DFT results

1. Sc2RuIn (P4/mmm): r2SCAN meta-GGA lowest optical phonon at the zone centre (negative if imaginary) 110.2 cm⁻¹
2. Ga2TeS (#160), external pressure of 2 GPa: mBEEF calculated band gap 0.95 eV
3. GaAl2P2Sb (#119): r2SCAN meta-GGA electron effective mass 0.35 m_e
4. Zn5S3Te2 (#5), uniaxial strain ε = +3% along [010]: DFT (PBEsol) energy relative to the unstrained cell 3.295 meV/atom, uniaxial stress, positive in tension 1.630 GPa